First-principles data

Formula	Theory	Remark	Result
the gas-phase reaction Lu(OiPr)3 → Lu(OH)(OiPr)2 + propene	r2SCAN-D4//PBE0-D3(BJ)	not checked against measurements	heat of reaction at 298 K (ΔH, negative if exothermic) 67.8 kJ/mol
the gas-phase reaction BH2(iPr) → BH + C3H8	PBE0-D3(BJ)	not checked against measurements	heat of reaction at 298 K (ΔH, negative if exothermic) 370.5 kJ/mol; molar reaction entropy Δ_rS_m at 298 K and 1 bar 132 J/(mol K)
ligand-exchange pathway from MoOCl₄ + SiH₂I₂ to MoOCl₃I + SiH₂ClI in the gas phase	PW6B95-D3(BJ)//ωB97X-D3(BJ)	not checked against measurements	heat of reaction ΔH at 298 K -17.0 kJ/mol
gas-phase reaction Nb(NMe2)5 + SiH4 → NbH(NMe2)4 + SiH3(NMe2)	PBE0-D3(BJ)	not checked against measurements	heat of reaction at 298 K (ΔH, negative if exothermic) 14.3 kJ/mol; molar reaction entropy Δ_rS_m at 298 K and 1 bar 70 J/(mol K)
gas-phase reaction SiMeCl3 + HF → SiMeFCl2 + HCl	PBE0-D3(BJ)	-	heat of reaction at 298 K (ΔH, negative if exothermic) -41.6 kJ/mol; molar reaction entropy Δ_rS_m at 298 K and 1 bar 11 J/(mol K)
reaction TiBr₄(g) + SiH₃N(CH₃)₂(g) → Ti(N(CH₃)₂)Br₃(g) + SiH₃Br(g) (ligand exchange)	ωB97M-V//ωB97X-D3(BJ)	not checked against measurements	heat of reaction ΔH at 298 K -14.9 kJ/mol; ΔGr at 1 bar and 100 °C -17.6 kJ/mol; ΔGr at 1 bar and 200 °C -18.2 kJ/mol; ΔGr at 1 bar and 300 °C -18.9 kJ/mol; ΔGr at 1 bar and 400 °C -19.5 kJ/mol
gas-phase reaction SiCl3OH → SiCl2OH + Cl	RPBE//PBE0-D3(BJ)	not checked against measurements	ΔH_rxn at 298 K 417.7 kJ/mol
the gas-phase reaction CoF2 + H2 → CoHF + HF	CCSD(T)//PBE0-D3(BJ)	not checked against measurements; the program warned about an electronic state	heat of reaction at 298 K (ΔH, negative if exothermic) 75.3 kJ/mol